1. reaction TiCpCl3(g) + 7/2 SiH4(g) → TiSi2(s) + CpH(g) + 3/2 SiCl2(g) + 13/2 H2(g): rev-vdW-DF2 (remark: this method missed its lab check, putting depositions too far uphill) ΔE_rxn (electronic) 2.48 eV, Gibbs free energy of reaction at 200 °C and 1 bar partial pressure of each gas -0.32 eV, Gibbs free energy of reaction at 300 °C and 1 bar partial pressure of each gas -0.84 eV, Gibbs free energy of reaction at 400 °C and 1 bar partial pressure of each gas -1.39 eV
2. reaction Sc(acac)3(g) + SiH2I2(g) → ScSi(s) + 9/2 C2H2(g) + 6 CO(g) + 7 H2(g) + 2 I(g), acac: acetylacetonate: optB88-vdW//rev-vdW-DF2 (remark: this method missed its lab check, putting depositions too far uphill) ΔE_rxn (electronic) 27.99 eV, Gibbs free energy of reaction at 200 °C and 1 bar partial pressure of each gas 14.07 eV, Gibbs free energy of reaction at 300 °C and 1 bar partial pressure of each gas 11.61 eV, Gibbs free energy of reaction at 400 °C and 1 bar partial pressure of each gas 9.14 eV
3. reaction Ni(CO)4(g) → Ni(s) + 2 C(s) + 2 CO2(g): rev-vdW-DF2 (remark: this method missed its lab check, putting depositions too far uphill) ΔE_rxn (electronic) -2.22 eV, Gibbs free energy of reaction at 200 °C and 1 bar partial pressure of each gas -2.36 eV, Gibbs free energy of reaction at 300 °C and 1 bar partial pressure of each gas -2.40 eV, Gibbs free energy of reaction at 400 °C and 1 bar partial pressure of each gas -2.44 eV
4. the reaction ZrCl4(g) + 3 Al(CH3)3(g) → ZrAl3(s) + 5/2 C2H6(g) + 4 CH3Cl(g): rev-vdW-DF2 (remark: this method missed its lab check, putting depositions too far uphill) ΔE_rxn (electronic) 2.66 eV, Gibbs free energy of reaction at 200 °C and 1 bar partial pressure of each gas 2.47 eV, Gibbs free energy of reaction at 300 °C and 1 bar partial pressure of each gas 2.37 eV, Gibbs free energy of reaction at 400 °C and 1 bar partial pressure of each gas 2.29 eV